K2MgPu3O12 in P-1 by r²SCAN+U -> nearest-neighbour Pu–O distance 1.83 angstrom, nearest-neighbour Mg–O distance 2.03 angstrom, nearest-neighbour K–O distance 2.87 angstrom
In₆Te₇ (indium telluride) in P2₁/m by r²SCAN+rVV10 -> shortest In–In bond length 2.82 angstrom, nearest-neighbour In–Te distance 2.86 angstrom
K2Mo(BO3)2 in P-1 by r²SCAN+U -> nearest-neighbour B–O distance 1.37 angstrom, nearest-neighbour Mo–O distance 2.01 angstrom, nearest-neighbour K–O distance 2.72 angstrom
ScMgNi in Cmcm by r2SCAN -> shortest Ni–Ni bond length 2.44 angstrom, nearest-neighbour Sc–Ni distance 2.62 angstrom, nearest-neighbour Mg–Ni distance 2.71 angstrom
TlSb₅S₈ in Pc by r²SCAN+rVV10 -> nearest-neighbour Sb–S distance 2.42 angstrom, nearest-neighbour Tl–S distance 3.13 angstrom
CaYRhPd intermetallic in P4mm by r2SCAN -> nearest-neighbour Y–Rh distance 2.89 angstrom, nearest-neighbour Y–Pd distance 2.97 angstrom, nearest-neighbour Ca–Rh distance 3.06 angstrom
ordered Sr₀.₇₅Ca₀.₂₅Mg in P4/mmm by r2SCAN -> nearest-neighbour Ca–Mg distance 3.45 angstrom, nearest-neighbour Sr–Mg distance 3.62 angstrom
ZnSc₂F₈ (zinc scandium fluoride) in C2/m by r2SCAN -> nearest-neighbour Zn–F distance 1.91 angstrom, nearest-neighbour Sc–F distance 1.97 angstrom
Y₂AlGe₂ (yttrium aluminum germanide) in P4/mbm by r2SCAN -> shortest Ge–Ge bond length 2.54 angstrom, nearest-neighbour Al–Ge distance 2.74 angstrom, nearest-neighbour Y–Ge distance 2.89 angstrom
Sm₃Ru intermetallic in Pnma by r2SCAN -> nearest-neighbour Sm–Ru distance 2.76 angstrom
ScCo₂P₂ (scandium cobalt phosphide) in P4/nmm by r2SCAN -> nearest-neighbour Co–P distance 2.17 angstrom, nearest-neighbour Sc–P distance 2.87 angstrom
Mg2SnBi in Cmcm by r²SCAN+rVV10 -> nearest-neighbour Mg–Sn distance 2.99 angstrom, nearest-neighbour Mg–Bi distance 3.14 angstrom